Calculated properties

crystal, symmetry, case, functional, remark, result
reaction Pt(CH₂CHCH₂)* + O* → Pt* + CH₂CH(CH₂)O* on Pt(111), -, -, harmonic transition-state theory on optB88-vdW//rev-vdW-DF2, "the same calculation in rev-vdW-DF2 missed its lab check on barriers; the saddle has no imaginary mode on a rigid slab; the saddle is only one stage's, and another may be higher; the barrier may be too low, as DFT didn't follow the whole path; DFT didn't follow the whole path", "lg(kf/s⁻¹) at 200 °C, site-normalised, unit coverages -11.3; lg(kf/s⁻¹) at 300 °C, site-normalised, unit coverages -7.3; lg(kf/s⁻¹) at 400 °C, site-normalised, unit coverages -4.4; log10(k_rev/s⁻¹) at 300 °C, per site at unit coverages -1.1"
MoSi₂, I4/mmm, V_MoV_Si, r²SCAN, this method missed its lab check on diffusion in compounds; a lower path may exist; uses lower magnetic states in which it wasn't relaxed, "migration barrier perpendicular to the c axis 4.13 eV; migration energy in the basal plane, referenced to the lowest-energy metastable state on the migration path 3.60 eV; migration barrier along c 4.92 eV"
chromium-doped wurtzite GaN (4.17% of cation sites), -, "fully relaxed, single Ga₄₆Cr₂N₄₈ SQS", r2SCAN+rVV10, not checked against measurements, a 3.184 Å; unit-cell parameter c 5.165 Å
amorphous phase of In-Ga-Zn-O with 10:1:1 cation stoichiometry, -, "Zn atom (neighbours O at 1.93, 1.97, 2.01 and 2.02 Å; nearest metal In at 3.07 Å; 2.23 Å from the defect) at an O vacancy (charge +2; the missing O was bonded to 2 In and 1 Zn; nearest metals Zn at 2.2 Å, In at 2.3 Å, In at 2.9 Å, Ga at 3.0 Å and In at 3.6 Å)", LAK ΔSCF on r2SCAN geometries, "not checked against measurements; a learned potential made the glass; without the cell's charged background, about 0.2 eV higher per unit of positive charge", Zn 2p core-level shift (CLS) from the mean Zn binding energy in the pristine film 0.05 eV
amorphous In-Ga-O with In:Ga = 2:1, -, "O atom (neighbours Ga at 1.95 Å (which has 5 O), In at 2.11 Å (6 O), In at 2.22 Å (6 O), In at 2.26 Å (6 O); 2.74 Å from the defect) at interstitial H (charge -1; as H on metal; nearest metals In at 1.9 Å, In at 1.9 Å, Ga at 2.6 Å, In at 3.2 Å and Ga at 3.3 Å)", HSE06 ΔSCF on r2SCAN geometries, "not checked against measurements; a learned potential made the glass; usually not the lowest form at this charge; includes a lasting rearrangement of the glass; without the cell's charged background, about 0.2 eV higher per unit of positive charge", O 1s core-level shift (CLS) from the mean O binding energy in the pristine film -0.67 eV
Ru, P6₃/mmc, "Co impurity on the (0001) surface, unreconstructed vicinal (01-19) surface, alternating A and B steps, mean terrace width 10.5 Å, Co substituting for a surface Ru atom at the foot of the close-packed B step (triangular microfacet), one Co per 8.1 Å of step length", PBEsol, -, "Co site moment, m(Co) 0.6 μB"
O vacancy near the interface of orthorhombic HfO₂(100) on amorphous SiO₂, -, "interface 2, 1.8 Å deep in orthorhombic HfO₂, Hf coordination 3", HSE06, one site in one model; not converged with the cell's size; this method missed its lab check, ε(+2/+1) − E_VBM (orthorhombic HfO₂) 3.92 eV; (+2/+1) transition level below the conduction band minimum of orthorhombic HfO₂ 2.11 eV; Fermi level above the amorphous SiO₂ VBM at which charge states +2 and +1 have equal formation energy 4.33 eV; conduction band minimum of amorphous SiO₂ minus the (+2/+1) charge transition level 3.14 eV; ε(+1/0) − E_VBM (orthorhombic HfO₂) 4.04 eV; (+1/0) transition level below the conduction band minimum of orthorhombic HfO₂ 1.99 eV
GaSb, F-43m, "uniaxial tension along [100] superimposed on a constant hydrostatic tensile stress of 2 GPa, other stress components relaxed, stress and strain relative to the hydrostatic state", PBEsol, not checked against measurements, tensile σ_ideal (first true-stress peak) 10.6 GPa; engineering tensile strain at peak stress 27.5 %
(001)-oriented polar orthorhombic HfO₂ (space group Pca2_1) between short-circuited titanium-terminated TiN(111) electrodes, -, "8 cation planes thick, rock-salt TiN strained to fit the film, abrupt single-domain model, polarization counted from cubic fluorite, with 1/2 O added and 1/2 H added for each outermost cation at its top interface, polarized toward the top interface", spin-polarized r2SCAN+rVV10 on geometries relaxed without spin, not checked against measurements; includes any change in the interface's reconstruction, "interface hydroxylation energy vs. O₂ and H₂ at 0 K, without corrections -6.62 eV per OH added"
(1-102)-oriented α-Al₂O₃ with 1.6 HBr/nm² adsorbed on a previously adsorbate-free surface, -, in-plane supercell area: 1.22 nm2, r2SCAN+rVV10, -, average Bader charge on added H atoms coordinated to 1 O 0.61 e; mean length of the H-O bonds formed by added H with O coordination number 1 0.994 Å
the aqueous cleavage of the Si-Ge bond of SiH2(OH)-GeH3 (a cluster model of SiGe) by NH2O⁻, -, "3 further explicit waters, etchant at 1 mol/L, associative path", PBE0-D3(BJ)/SMD//B3LYP-D4, this method missed its lab check, "free energy of the pre-reaction complex with respect to the isolated reactants at 25 °C -17.5 kJ/mol; G(TS1) − G(separated reactants) for Si–O bond formation with H transfer at 25 °C 16.2 kJ/mol; ΔG of the first intermediate (adduct) vs. separated reactants at 25 °C -10.7 kJ/mol; Gibbs energy at 25 °C of the second transition state, where the silicon–germanium bond breaks, referenced to infinitely separated reactants -2.7 kJ/mol; Gibbs energy of the 2nd intermediate with respect to the infinitely separated reactants at 25 °C (bond ruptured, new group attached to the centre) -21.9 kJ/mol; ΔG(TS3, H transfer) vs. separated reactants at 25 °C -11.8 kJ/mol"
"SiClF₃(ads) → SiF₃(ads) + Cl(ads) on WSi₂(112) (tetragonal, Si termination, F precoverage 9.6 nm⁻²)", -, periodic surface cell of 1.24 square nanometres, r2SCAN+rVV10//rev-vdW-DF2, "the same calculation in rev-vdW-DF2 missed its lab check on clean surfaces' barriers; the surface itself rearranges; the layer rearranges into a higher form than its reference, and a lower one may exist; an adsorbed state may be short-lived; the barrier may be too high, as the path starts above the reactants' lowest state; may include a further rebuilding of the surface", activation barrier for the back reaction starting from separately adsorbed products 1.91 eV
the reaction Sc(Me-amd)Cp2* + H* → Sc(Me-amd)(Cp)* + CpH* on Sc/Si-terminated ScSi(010) (axes c < a < b), -, "Me-amd: N,N'-dimethylacetamidinate", r2SCAN+rVV10//rev-vdW-DF2, "this method puts whole depositions too far uphill; an adsorbate's ring lies on the surface, and has nearly left its metal", ΔrE for separately adsorbed species 0.37 eV
4H-SiC, P6₃mc, "nearest-neighbor S_C–Cᵢ pair, 4H polytype, charge +1, C1 symmetry, local vibrational mode: the highest of 2 found about its light atoms, mainly a stretch of C-C", r²SCAN, -, harmonic wavenumber ν̃ 1398 1/cm; vibrational frequency in the harmonic approximation with the defect's C labelled as ¹³C rather than ¹²C 1365 1/cm; wavenumber ν̃ in the harmonic approximation (C-13 replacing one C-12 atom 1.42 Å away from the defect's C) 1381 1/cm
a Si dangling bond (backed by three Si) with added H near the interface of HfO2/SiO2 on Si(001), -, "0.7 Å into the Si from interface 4, the lower (001) face of Si against SiO2", HSE06, one site in one model; a lower structure may be missing; this method missed its lab check, "energy gained on binding H from an interstitial site 6.5 Å deep in the Si (positive if bound), with EF at the Si valence-band maximum 1.87 eV; binding energy EB (reference: H interstitial 6.5 Å into the Si, EF = (EC + EV)/2 in Si, positive means bound) 2.43 eV; E_bind w.r.t. interstitial H lying 6.5 Å into the Si (εF = E_CBM of Si, positive if exothermic) 1.97 eV"
cubic In₂O₃, -, "point defect Te_O, charge +1, spin 1/2, about C1 symmetry, nucleus: In with 6 O at 2.13 to 2.22 Å, 5.51 Å from the atom with the most spin", r2SCAN on HSE06 geometries, this charge is never the stable one, CQ(¹¹⁵In) -102 MHz; local spin population from Voronoi analysis 0.003 electrons
aniline adsorbed on amorphous Si3N4 with 4.3 F and 4.3 NH per nm², -, "molecular adsorption, coverage 0.86 nm⁻²", rev-vdW-DF2//r2SCAN+rVV10, "not checked against measurements; one small patch, and a learned potential made the glass; the surface is metastable, as it has a lower form", adsorption energy (negative if bound) -0.84 eV
Zn_Hf near the a-HfO₂/a-In₃GaZn₂O₈ interface, -, "a-HfO₂ side of interface 2, 0.9 Å in, bonded to 8 O, EF = E_VBM of amorphous In₃GaZn₂O₈, against elemental hcp Zn and hcp Hf", HSE06, one site in one model; includes a wider rearrangement of the stack; not converged with the cell's size; a hybrid's energy for a metal is a doubtful reference; not checked against measurements, defect formation energy in charge state +2 7.17 eV
AlCpI2 adsorbed on Al-terminated NiAl(100), -, -, rev-vdW-DF2, "this method missed its lab check on binding energies; an adsorbate's ring lies on the surface, and has nearly left its metal", "adsorption Gibbs free energy ΔG_ads(T, p) at T = 200 °C and p = 10 Pa, harmonic approximation -2.01 eV; adsorption Gibbs free energy ΔG_ads(T, p) at T = 300 °C and p = 10 Pa, harmonic approximation -1.69 eV; adsorption Gibbs free energy ΔG_ads(T, p) at T = 400 °C and p = 10 Pa, harmonic approximation -1.38 eV"
clean (2 × 1) Si(001) surface, -, "band of the symmetric Si-Cl stretch of Cl bonded to Si (one mode per cell) at the reacting site after the step SiH2Cl2(g) → SiHCl2* + H* (at the two atoms of one dimer (bare Si and bare C)), slab model with a cell area of 2.4 nm²", r2SCAN+rVV10, the product may have lower forms, band position (harmonic approximation) 506 1/cm; ν̃_harm with H replaced by ²H 496 1/cm
"ZrF₃-NH₂ + HCl reaction in water (Zr–N cleavage, cluster model of an oxidized Zr nitride surface)", -, "1 M pre-complexed etchant, +3 explicit H2O, new metal-ligand bond forms first", ωB97M-V/C-PCM//B3LYP-D4, this method missed its lab check; includes the metal's uptake of water; the metal may hold too few waters, "free energy of the pre-reaction complex with respect to the isolated reactants at 25 °C -198.0 kJ/mol; activation free energy from the separated reactants to the first transition state (Zr–Cl bond formation) at 25 °C -179.4 kJ/mol; intermediate free energy referenced to the free reactants (bond not yet broken, entering group other than water bonded to the metal, 25 °C) -198.9 kJ/mol; Gibbs free energy of TS2 (Zr–N bond cleavage with H transfer) relative to the separated reactants at 25 °C -160.9 kJ/mol; free energy of the product complex with respect to the isolated reactants at 25 °C -217.9 kJ/mol"
HfO₂ layer on the (001) surface of silicon, -, O atom (bonded to 1 B at 1.36 Å and 1 Si at 1.70 Å with an angle of 135°; bonded to the added B; 0.2 Å into the Si from the interface) at a Si dangling bond (backed by two Si and one O) with B in place of the Si (charge 0; 0.9 Å into the Si from the interface) in a stack, r2SCAN ΔSCF on HSE06 geometries, atoms' shifts narrowly missed their lab check; one small model of the interface, "EB(O 1s, with defect) − EB(O 1s, same atom without defect) 0.35 eV"
amorphous In-Ga-O with In:Ga = 1:1, -, "H atom (neighbours Ga at 1.77 Å (which has 4 O), In at 2.14 Å (5 O), In at 2.30 Å (6 O); nearest O at 2.39 and 2.44 Å) at interstitial H (charge -1; as H on metal; nearest metals Ga at 1.8 Å, In at 2.1 Å, In at 2.3 Å, In at 3.0 Å and Ga at 3.3 Å)", r²SCAN, "such values missed their lab check, which had only other elements; a learned potential made the glass; usually not the lowest form at this charge", ²H quadrupolar coupling constant (C_Q) 0.032 MHz; electric field gradient asymmetry parameter 0.80
the aqueous cleavage of the Si-N bond of Si(OH)3-N(SiH3)2 (a cluster model of silicon nitride) by water (helped by acetic acid), -, "3 further explicit waters, etchant at 1 mol/L, associative path", r2SCAN-D4/SMD//B3LYP-D4, "this method missed its lab check; in ωB97M-V/SMD it lies below a neighboring minimum, so is no barrier from that side", Gibbs free energy of TS2 (Si–N bond cleavage with H transfer) relative to the separated reactants at 25 °C 39.3 kJ/mol
polar orthorhombic (Pca21) Hf0.5Zr0.5O2 with Sr on 3.12% of the cation sites and compensating vacancies on 1.56% of the O sites, -, "(111) film at +2% biaxial strain, one quasi-random Zr16Hf15SrO63 cell, uniform polarization reversal with oxygen crossing the cation planes, through Pbcm", HSE06 on r2SCAN+rVV10 geometries, -, calculated electronic band gap (at the transition state) 5.0 eV
AlH(CH3) adsorbed on Al-terminated RuAl(100) precovered with 1.9 dmbd per nm², -, "1.61 nm² cell, dmbd: 2,3-dimethylbutadiene", RPBE//rev-vdW-DF2, the same calculation in rev-vdW-DF2 missed its lab check on clean surfaces; the program warned about an electronic state, formation energy with respect to solid Al and gas-phase CH₄ 0.54 eV
a-InGaZnO₄ (6.9 OH/nm²), -, "band of the C-C stretch of CH3 bonded to C (mixed with the rock of CH3 bonded to C; skeletal bend at C bonded to three C and N; the highest in wavenumber of 3 such; 2 modes per cell) at the reacting site before the step O-H* + O-SiH2(NHtBu)* → (O)2SiH2* + tBuNH2 (earlier: SiH2(NHtBu)2 binds at O-H and loses NHtBu as tBuNH2), slab model with a cell area of 1.2 nm²", PBEsol, "not checked against measurements; one small patch, and a learned potential made the glass; rough, from few k-points", IR band intensity per simulation cell (sum over both field directions parallel to the surface) 95 km/mol
HfZrO₄, Pc, "nearest-neighbor Al_Zr–Y_Zr pair, polar orthorhombic phase, Hf and Zr in alternate (001) planes, charge -1, spin 1/2, about C1 symmetry, nucleus: O with 1 Al at 2.00 Å, 1 Zr at 2.06 Å and 1 Hf at 2.17 Å, 2.3 Å from the atom with the most spin", DD-PBE0 on HSE06 geometries, this charge is never the stable one, a_iso(¹⁷O) -45.7 MHz; ¹⁷O dipolar hyperfine coupling T (A∥ = a_iso + 2T) -39.6 MHz; electric quadrupole interaction constant eQV_zz/h of O-17 -3.04 MHz; local spin population from Voronoi analysis 0.240 electrons
Co, Fm-3m, "unsupported (100) film with a thickness of 2.94 nm, made, thickness of 17 atomic planes", PBEsol, a lower magnetic state may have been missed, highest atom-resolved magnetic moment 1.81 μB; minimum local magnetic moment (negative if antiparallel to the largest) 1.59 μB; sum of local magnetic moments per 17-atom cell 27.75 μB
clean InP(001)-2×4 with mixed dimers, -, "reaction Si2H6(g) → SiH3* + SiH3* (dissociative adsorption; SiH3 goes to the P atom and SiH3 to the In atom) at the two atoms of one dimer (bare In and bare P), 2.77 nm² cell", rev-vdW-DF2//r2SCAN+rVV10, not checked against measurements, "reaction energy relative to the separated reactants, product at the best site found -1.01 eV"
orthorhombic PbZrO₃, -, point defect Auᵢ, G0W0 from r2SCAN + r2SCAN relaxation energies, "a lower state may be missing; spin-orbit coupling matters here, and is left out; less sure for a partly filled d or f shell; the carriers may be the host's own; the host's gap is unsure; not converged with the cell's size; not checked against measurements", transition level ε(3+/+) measured from the VBM 1.06 eV; transition level ε(+/−) measured from the VBM 2.82 eV
O vacancy near the SiO₂/polar-GaN interfaces, -, "3.0 Å into the amorphous SiO2 from interface 1, the Ga face, (0001), of GaN against SiO2, total charge 0, reaction: among the atoms of Si-Si + HF, a step that breaks Ga-F, Si-Si and O-H and forms Ga-H, Si-F and Si-F", HSE06, "one path at one site in one model; a more direct path may be much lower; more than one step, with one saddle converged; not checked against measurements", "activation energy of the forward reaction 1.40 eV; Ea,rev 2.48 eV"